With r²SCAN, we obtain for Na replacing Si (NaSi) in beta-silicon carbide a distance between Na and its nearest neighbor C in the -1 charge state of 2.18 Å, a Na displacement from the ideal lattice site, charge state -1 of 0.07 Å, a distance between Na and its nearest neighbor C in the -2 charge state of 2.18 Å and a Na displacement from the ideal lattice site, charge state -2 of 0.03 Å.